Calculated properties

compound; system; method; remark; result
SiF4 surface species on a CoSi2(111) slab with silicon termination; -; r2SCAN+rVV10//rev-vdW-DF2; the same calculation in rev-vdW-DF2 missed its lab check on binding energies; "harmonic free energy of adsorption at 10 Pa (200 °C) 0.83 eV; harmonic free energy of adsorption at 10 Pa (300 °C) 1.03 eV; harmonic free energy of adsorption at 10 Pa (400 °C) 1.24 eV"
RhCl(CO)2* + O* -> RhCl(CO)* + CO2* on Rh (211); -; harmonic transition-state theory on optB88-vdW//rev-vdW-DF2; "the same calculation in rev-vdW-DF2 missed its lab check on barriers; the saddle is only one stage's, and another may be higher; DFT didn't follow the whole path"; "log10 of the forward rate constant in s⁻¹ (200 °C, per site at unit coverages) 0.5; log10 of the forward rate constant in s⁻¹ (300 °C, per site at unit coverages) 2.7; log10 of the forward rate constant in s⁻¹ (400 °C, per site at unit coverages) 4.2; log10 of the backward rate constant in s⁻¹ (300 °C, per site at unit coverages) 6.3"
4H polytype of SmAlO3; stress-free; LDA; "not checked against measurements; the 4H hexagonal cell's phonons weren't tested"; energy relative to the perovskite phase 566.0 meV per formula unit
rock salt Al0.83Sc0.17N with Lu on 12.5% of the cation sites; stress-free, one quasi-random Al34Sc8Lu6N48 cell; r2SCAN+rVV10; -; "mean Bader charge of Al 2.52 e; mean Bader charge of Sc 1.89 e; mean Bader charge of Lu 1.94 e; mean Bader charge of N -2.34 e"
chlorine-passivated silicon (001) 2×1 surface at +3.0% strain parallel to the surface; "reaction C (second layer) + Si (top layer) → C (top layer) + Si (second layer) (direct exchange between the top two layers; the two bonded atoms swap places directly, with no adatom or vacancy to help), 2.51 nm² cell"; RPBE//r2SCAN+rVV10; not checked against measurements; "activation barrier 2.57 eV; reverse barrier (from an intermediate) 1.43 eV"
perovskite SrTiO3 with 1 La for Sr and 1 Ga for Ti in 8 formula units; one quasi-random cell, stress-free, space group P1, pseudocubic axes a ≤ b ≤ c; r2SCAN+rVV10; "this method missed its lab check; functionals disagree on how polar it is; the cell is polar, so this may be a frozen ferroelectric's response; its symmetry isn't settled; omits the quantum motion that keeps real SrTiO3 non-polar"; "soft-mode frequency along a 75 cm-1; soft-mode frequency along b 38 cm-1; soft-mode frequency along c 38 cm-1; soft-mode share of the ionic permittivity along a 0.12; soft-mode share of the ionic permittivity along b 0.17; soft-mode share of the ionic permittivity along c 0.20"
amorphous In-Ga-O with In:Ga = 3:1; "O atom (bonded to 2 In and 1 Ga; 3.35 Å from the defect) at interstitial H (charge -1; as a hydroxyl; nearest metals Ga at 2.4 Å, Ga at 2.5 Å, In at 2.7 Å, Ga at 2.8 Å and In at 3.0 Å)"; LAK on r2SCAN geometries; "such values missed their lab check; a learned potential made the glass; it may ionize in a larger cell; metals trap two of the electrons, and in HSE06 such forms are almost never as stable as charge +1; includes a lasting rearrangement of the glass; the sign means little, as η is near 1"; quadrupole coupling C_Q of ¹⁷O 4.16 MHz
reaction HCl* → Cl* + H* on Si-terminated TiSi(210) (axes b < c < a); -; harmonic transition-state theory on r2SCAN+rVV10//rev-vdW-DF2; "the same calculation in rev-vdW-DF2 missed its lab check on barriers; the saddle is mainly another motion than the bond's breaking"; "log10 of the forward rate constant in s⁻¹ (200 °C) 12.8; log10 of the forward rate constant in s⁻¹ (300 °C) 12.8; log10 of the forward rate constant in s⁻¹ (400 °C) 12.8; log10 of the backward rate constant in s⁻¹ (300 °C, per site at unit coverages) 2.5; log10 of the reaction probability per collision from the gas (300 °C) 0.0"